{"formula": "MgSe", "sg": "P6_3/m", "case": "300 K", "xc": "r2SCAN+rVV10", "phonon frequency below which 50% of the heat is carried for a grain size of 100 nm [cm^-1]": 51, "phonon frequency below which 90% of the heat is carried for a grain size of 100 nm [cm^-1]": 136}
{"formula": "Sb2S3", "sg": "P-1", "case": "300 K", "xc": "r2SCAN+rVV10", "phonon frequency below which 50% of the heat is carried for a grain size of 100 nm [cm^-1]": 26, "phonon frequency below which 90% of the heat is carried for a grain size of 100 nm [cm^-1]": 107}
{"formula": "Li5ReN4", "sg": "Pmmn", "case": "600 K", "xc": "r²SCAN", "phonon frequency below which 50% of the heat is carried for a grain size of 100 nm [cm^-1]": 75, "phonon frequency below which 90% of the heat is carried for a grain size of 100 nm [cm^-1]": 277}
{"formula": "SrZrSe3", "sg": "Pnma", "case": "300 K", "xc": "r2SCAN+rVV10", "phonon frequency below which 50% of the heat is carried for a grain size of 100 nm [cm^-1]": 60, "phonon frequency below which 90% of the heat is carried for a grain size of 100 nm [cm^-1]": 160}
{"formula": "Cu2MnSiTe4", "sg": "I-42m", "case": "300 K", "xc": "r2SCAN+rVV10", "phonon frequency below which 50% of the heat is carried for a grain size of 100 nm [cm^-1]": 44, "phonon frequency below which 90% of the heat is carried for a grain size of 100 nm [cm^-1]": 96}
{"formula": "FeTh2S5", "sg": "C2/c", "case": "300 K", "xc": "r²SCAN", "phonon frequency below which 50% of the heat is carried for a grain size of 100 nm [cm^-1]": 45, "phonon frequency below which 90% of the heat is carried for a grain size of 100 nm [cm^-1]": 137}
{"formula": "RhSnTe", "sg": "P2_1/c", "case": "300 K", "xc": "r²SCAN", "phonon frequency below which 50% of the heat is carried for a grain size of 100 nm [cm^-1]": 69, "phonon frequency below which 90% of the heat is carried for a grain size of 100 nm [cm^-1]": 138}
{"formula": "Ge2TeSe", "sg": "Pmc2_1", "case": "300 K", "xc": "r2SCAN+rVV10", "phonon frequency below which 50% of the heat is carried for a grain size of 100 nm [cm^-1]": 62, "phonon frequency below which 90% of the heat is carried for a grain size of 100 nm [cm^-1]": 121}
{"formula": "DyBi2O4I", "sg": "P4/mmm", "case": "600 K", "xc": "r²SCAN", "phonon frequency below which 50% of the heat is carried for a grain size of 100 nm [cm^-1]": 72, "phonon frequency below which 90% of the heat is carried for a grain size of 100 nm [cm^-1]": 318}
{"formula": "NiCo3O8", "sg": "R-3m", "case": "600 K", "xc": "r2SCAN+U+rVV10", "phonon frequency below which 50% of the heat is carried for a grain size of 100 nm [cm^-1]": 166, "phonon frequency below which 90% of the heat is carried for a grain size of 100 nm [cm^-1]": 365}
{"formula": "MnGa2Se2S2", "sg": "P1", "case": "600 K", "xc": "r²SCAN", "phonon frequency below which 50% of the heat is carried for a grain size of 100 nm [cm^-1]": 47, "phonon frequency below which 90% of the heat is carried for a grain size of 100 nm [cm^-1]": 82}
{"formula": "Ca7SnN6", "sg": "Ibam", "case": "600 K", "xc": "r²SCAN", "phonon frequency below which 50% of the heat is carried for a grain size of 100 nm [cm^-1]": 67, "phonon frequency below which 90% of the heat is carried for a grain size of 100 nm [cm^-1]": 260}
{"formula": "La3AlVSe7", "sg": "P63", "case": "at 600 K", "xc": "r2SCAN+rVV10", "phonon frequency below which 50% of the heat is carried for a grain size of 100 nm [cm^-1]": 37, "phonon frequency below which 90% of the heat is carried for a grain size of 100 nm [cm^-1]": 111}
{"formula": "Mn2CrVSe6", "sg": "R3", "case": "300 K", "xc": "r²SCAN", "phonon frequency below which 50% of the heat is carried for a grain size of 100 nm [cm^-1]": 61, "phonon frequency below which 90% of the heat is carried for a grain size of 100 nm [cm^-1]": 132}
{"formula": "K3GeO3(NH2)", "sg": "P-1", "case": "300 K", "xc": "r²SCAN", "phonon frequency below which 50% of the heat is carried for a grain size of 100 nm [cm^-1]": 48, "phonon frequency below which 90% of the heat is carried for a grain size of 100 nm [cm^-1]": 147}
{"formula": "CoSnO3", "sg": "R3c", "case": "300 K", "xc": "r2SCAN+U", "phonon frequency below which 50% of the heat is carried for a grain size of 100 nm [cm^-1]": 102, "phonon frequency below which 90% of the heat is carried for a grain size of 100 nm [cm^-1]": 226}